DFT results

formula, case, functional, remark, result
hexagonal germanium dioxide, "F_O-V_O, q = +1", r2SCAN, -, Bader charge of one O atom 4.4 Å from the defect center -1.25 e; Bader charge of one Ge atom 4.4 Å from the defect center 2.49 e; average Bader charge of 2 O atoms 4.5 Å from the defect center -1.26 e; Bader charge of one Ge atom 4.5 Å from the defect center 2.50 e; Bader charge of one O atom 5.2 Å from the defect center -1.25 e
clean (001)-oriented monoclinic HfO2 surface, "surface O atom (bonded to 2 Hf, and to Al of the adsorbate; level with the adsorbate-free surface's top heavy atom) beside intact adsorbed AlMe3, surface coverage 0.95 nm⁻²", r2SCAN on r2SCAN+rVV10 geometries, "the surface is metastable, as it has a lower form; at best metastable, as a reacted form is lower", "ground-state q_Bader(O) -1.46 e; Q_Bader of O (final state, incl. core-hole charge) -0.87 e"
bare monoclinic ZrO2(001), "surface O atom (bonded to 2 Zr, and to Si of the adsorbate; 0.1 Å above the adsorbate-free surface's top heavy atom) beside reacted SiMe3Cl (split into C3H9Si (on O) and Cl (on Zr)), coverage 0.93 per nm²", r2SCAN on r2SCAN+rVV10 geometries, "the surface is metastable, as it has a lower form; other products may be lower", "ground-state q_Bader(O) -1.51 e; Q_Bader of O (final state, incl. core-hole charge) -0.89 e"
amorphous SiO2 with 4.1 F per nm², "O atom (bonded to O and Si of the surface) of adsorbed atomic O, coverage 0.69 per nm²", r2SCAN on r2SCAN+rVV10 geometries, "one small patch, and a learned potential made the glass; the surface is metastable, as it has a lower form; a bond of the surface opens", ground-state q_Bader(O) -0.81 e
pristine wurtzite ZnO(10-10), "surface O atom (bonded to 2 Zn, and to W of the adsorbate; level with the adsorbate-free surface's top heavy atom) beside the adsorbed product of the step WF5* → WF4* + F* (earlier: WF6 dissociates at its bond to F), surface coverage 0.75 nm⁻²", r2SCAN on r2SCAN+rVV10 geometries, "the product may have lower forms; less sure, as electrons probably drifted into a level that the hole pulls down", "Q_Bader of O (final state, incl. core-hole charge) -0.78 e"
hydroxylated α-Al2O3(0001) surface with 15.3 bridging OH groups per nm², "O atom (in C6H14O3V; bonded to C and V; accepting an H bond from O; one of 2 alike) of the adsorbed product of the step O-H* + VO(OiPr)3 → O-VO(OiPr)2* + iPrOH, surface coverage 0.73 nm⁻²", r2SCAN on r2SCAN+rVV10 geometries, the product may have lower forms, "ground-state q_Bader(O) -1.09 e; Q_Bader of O (final state, incl. core-hole charge) -0.68 e; change in adsorbate Bader electron population from the ground state to the core-hole state (overestimates electron transfer) 0.22"
adsorbate-free hexagonal La2O3(0001), "O atom (bonded to H and C, and to La of the surface; donating an H bond to O) of intact adsorbed hexafluoroacetylacetone (enol), surface coverage 0.83 nm⁻²", r2SCAN on r2SCAN+rVV10 geometries, -, ground-state q_Bader(O) -1.24 e
"In2O3(111) (bixbyite, clean surface)", "surface O atom (bonded to In, and to Ta of the adsorbate; 1.0 Å above the adsorbate-free surface's top heavy atom) beside reacted TaCl5 (split into Cl4Ta (on In and O) and Cl (on In)), surface coverage 0.56 nm⁻²", r2SCAN on r2SCAN+rVV10 geometries, other products may be lower, "ground-state q_Bader(O) -1.03 e; Q_Bader of O (final state, incl. core-hole charge) -0.65 e"